Within CHGNet 0.3.0 (machine-learned potential), WYF6 in Fm-3m (-0.5% equibiaxial strain in (001)) is found to have an elastic strain energy of 0.568 meV/atom and an average of the two in-plane principal stresses (tension taken as positive) of -0.897 GPa.

Within GGA-PBEsol, NiCo5Rh4 in P-6m2 (ε = +3% along [11-20], all other strain components zero) (remark: doubtful) is found to have an elastic strain energy of 12.85 meV/atom.

Within PET-OMat-S (machine-learned potential), D024 TiPt3 in P63/mmc (+3.38% shear strain between [0001] and [11-20]) is found to have an elastic strain energy of 4.669 meV/atom and a tangential stress of 2.892 GPa.

Within GGA-PBEsol, Al2Sc3Y3N8 in R3m (ε = +1.5% along [1-100], all other strain components zero) is found to have an elastic strain energy of 2.870 meV/atom and an applied uniaxial stress (σ > 0 for tension) of 5.202 GPa.

GeSb2S4 in R3m (-1.6% biaxial strain in the (0001) plane) was studied in rev-vdW-DF2, where its elastic strain energy equals 4.079 meV/atom and its average of the two in-plane principal stresses (tension taken as positive) equals -1.688 GPa.

C3H5N9 in P-1 (-1% equibiaxial strain in (001)) was studied in rVV10, where its elastic strain energy equals 0.331 meV/atom and its average of the two in-plane principal stresses (tension taken as positive) equals -0.552 GPa.

Within r²SCAN, NiCo2MoSi5 in Cm (uniaxial strain ∥ [001]: -0.5%) is found to have an elastic strain energy of 0.253 meV/atom and an applied uniaxial stress (σ > 0 for tension) of -1.219 GPa.

Within PET-OMAD-S (machine-learned potential), antiperovskite AlTi3N (+3% equibiaxial strain in (111)) is found to have an elastic strain energy of 16.57 meV/atom and an average of the two in-plane principal stresses (tension taken as positive) of 6.483 GPa.

Ni5Fe3 in R-3m (+1.6% equibiaxial strain in (0001)) was studied in PET-OMat-S (machine-learned potential), where its elastic strain energy equals 6.361 meV/atom and its average of the two in-plane principal stresses (tension taken as positive) equals 5.493 GPa.

Within GGA-PBEsol, CrGa2TeO8 in Cmmm ((001)-plane biaxial strain: +2.4%, cell clamped out of plane) (remark: doubtful: two programs disagree under PBEsol) is found to have an elastic strain energy of 5.434 meV/atom.

Within PET-OMat-S (machine-learned potential), TiCr2Te2Se2 in Cm (ε = -1.5% along [100], all other strain components zero) is found to have an elastic strain energy of 1.261 meV/atom and an applied uniaxial stress (σ > 0 for tension) of -1.256 GPa.

Within ADP (force field), Cu5Ta in P-62m (uniaxial strain ∥ [0001]: +2%) (remark: doubtful: it relaxed to a cell whose proportions differ from the given one's by over 8%) is found to have an elastic strain energy of 2.186 meV/atom and an applied uniaxial stress (σ > 0 for tension) of 2.403 GPa.

AlScYLaO6 in R3 (uniaxial strain ∥ [11-20]: -0.5%) was studied in GGA-PBEsol, where its elastic strain energy equals 0.240 meV/atom and its applied uniaxial stress (σ > 0 for tension) equals -1.121 GPa.

nickel monoxide in R-3m (uniaxial strain ∥ [1-100]: +1.5%) was studied in PET-OMat-S (machine-learned potential), where its elastic strain energy equals 1.380 meV/atom and its applied uniaxial stress (σ > 0 for tension) equals 3.273 GPa.

Within r²SCAN, V3Al in Pm-3n (+1.5% biaxial strain in the (001) plane) (remark: doubtful) is found to have an elastic strain energy of -1.869 meV/atom.

Within EAM (force field), Ta5Al in Cmmm (+2.25% uniaxial strain along [010], other dimensions held) (remark: doubtful: it relaxed to a cell whose proportions differ from the given one's by over 8%) is found to have an elastic strain energy of 7.114 meV/atom and an applied uniaxial stress (σ > 0 for tension) of 5.495 GPa.

Within AM05, YBO2Se in Cmc2_1 (ε = +2.4% along [010], all other strain components zero) is found to have an elastic strain energy of 2.414 meV/atom and an applied uniaxial stress (σ > 0 for tension) of 1.642 GPa.

Within PET-MAD-S 1.6 (machine-learned potential), KSeO4 in P-1 (uniaxial strain ∥ [100]: +1.5%) is found to have an elastic strain energy of 0.194 meV/atom and an applied uniaxial stress (σ > 0 for tension) of 0.241 GPa.

Al2Mg6Sr in P4/mmm (+0.75% equibiaxial strain in (001)) was studied in PET-OMAD-S (machine-learned potential), where its elastic strain energy equals 0.221 meV/atom and its average of the two in-plane principal stresses (tension taken as positive) equals 0.190 GPa.

Within GGA-PBEsol, Nb2WSi3C6 in P3m1 (+6.75% shear strain between [11-20] and [0001]) is found to have an elastic strain energy of 6.662 meV/atom and a tangential stress of 2.128 GPa.

Within GGA-PBEsol, PtZrSi in Pnma (ε = +2% along [001], all other strain components zero) is found to have an elastic strain energy of 7.085 meV/atom and an applied uniaxial stress (σ > 0 for tension) of 6.865 GPa.

SnIBr2 in C2/m (-1% equibiaxial strain in (001)) was studied in rev-vdW-DF2, where its elastic strain energy equals 0.666 meV/atom and its average of the two in-plane principal stresses (tension taken as positive) equals -0.213 GPa.

MnLaNP in P4/nmm (-1.5% equibiaxial strain in (001)) was studied in GGA-PBEsol, where its elastic strain energy equals 6.383 meV/atom and its average of the two in-plane principal stresses (tension taken as positive) equals -5.125 GPa.

Within SevenNet-l3i5 (machine-learned potential), nickel titanium oxide in R32 (-3% equibiaxial strain in (0001)) (remark: not the ground state) is found to have an elastic strain energy of 17.38 meV/atom and an average of the two in-plane principal stresses (tension taken as positive) of -9.176 GPa.